compound & symmetry & case & method & surface formation energy [J/m^2] \\
\hline
La4YON4 & #8 & (101) slab & r2SCAN+rVV10 & 1.03 \\